DFT results

Crystal & Theory & ΔE$_{v}$ (V$_{2}$O$_{5}$ relative to SrSiO$_{3}$) [eV] & ΔE$_{c}$ (V$_{2}$O$_{5}$ relative to SrSiO$_{3}$) [eV] \\
\hline
P21/m V2O5(001) on C2/c SrSiO3(10-1) & r²SCAN+rVV10 with HSE06 band edges & -1.26 & -4.89 \\